Simulation summary

Q: What does HSE06-D3(BJ)//r2SCAN+rVV10 give for the etch step CCl4(g) → CCl (on 3 Si) + 3 Cl (each on 1 Si), with the surface's Si-Si parted (CCl4 breaking its C-Cl bond) on bare Si(100), with buckled dimers (p(2×2)) (1.18 nm² cell) (remark: not checked against measurements)?
A: The ETS − EIS is 0.06 eV, the ETS − E_separated reactants is -0.38 eV, the activation barrier in the reverse direction is 5.74 eV and the largest cumulative energy rise between any state and a later one on the reaction pathway is 0.06 eV.